Calculated properties

ordered Hf0.75Zr0.25Se1.25Te0.75 in #6 by PBE (remark: doubtful: it includes the strain energy of another functional's geometry) => formation energy per atom -1.19 eV per atom
ordered MgGe0.5Si0.5O3 in #146 by SevenNet-0 (machine-learned potential) => formation energy per atom -2.44 eV per atom
cubic perovskite BiAlO3 in #221 by r²SCAN (remark: doubtful: it includes the strain energy of another functional's geometry) => formation energy per atom -2.25 eV per atom
Li2TaOsO6 in #146 by LDA (remark: doubtful: it includes the strain energy of another functional's geometry) => formation energy per atom -2.30 eV per atom
SnHgTiTe4 in #160 by vdW-DF-C09 (remark: doubtful: it includes the strain energy of another functional's geometry) => formation energy per atom -0.30 eV per atom
Hg4SSe2Te in Amm2 by PET-OMAD-S (machine-learned potential) => formation energy per atom -0.16 eV per atom
ordered HfGe0.5Si0.5O4 in #119 by MACE-MPA-0 (machine-learned potential) => formation energy per atom -3.06 eV per atom
TiMo7 in #10 by PBE => formation energy per atom -0.07 eV per atom
NiSi2 in I4/mmm by AM05 => formation energy per atom -0.12 eV per atom [expt.: NiSi2 (Fm-3m): formation enthalpy -94.5 kJ/mol (298 K)]
CuCdZn2O4 in #6 by PBE => formation energy per atom -1.02 eV per atom
IrCo6 in Cmcm by SevenNet-l3i5 (machine-learned potential) => formation energy per atom 0.15 eV per atom
ordered Ge0.5Sn0.5Br2 in #129 by rVV10 => formation energy per atom -0.79 eV per atom